ligand detachment step from Ru(C$_{6}$H$_{6}$)(chd)* to chd* + Ru(C$_{6}$H$_{6}$)* at the Ru(10-15) surface, chd: 1,3-cyclohexadiene by harmonic transition-state theory on RPBE//rev-vdW-DF2 (remark: an adsorbate's ring lies on the surface, and has nearly left its metal; the barrier may be too low, as DFT didn't follow the whole path; DFT didn't follow the whole path) → log10 of the forward rate constant in s⁻¹ (200 °C) 9.3, log10 of the forward rate constant in s⁻¹ (300 °C) 10.0, log10 of the forward rate constant in s⁻¹ (400 °C) 10.4
reaction IrCp(CO)2* → Ir(CO)2* + (Cp)* on Ir(211) precovered with 7.7 CO per nm², A = 1.82 nm² by harmonic transition-state theory on r²SCAN+rVV10//rev-vdW-DF2 (remark: the same calculation in rev-vdW-DF2 missed its lab check on clean surfaces' barriers; an adsorbate's ring lies on the surface, and has nearly left its metal; an adsorbed state may be short-lived; the saddle has no imaginary mode on a rigid slab; may be too fast, as any rise to the separated fragments isn't counted) → log10 of the forward rate constant in s⁻¹ (200 °C) 12.5, log10 of the forward rate constant in s⁻¹ (300 °C) 12.6, log10 of the forward rate constant in s⁻¹ (400 °C) 12.6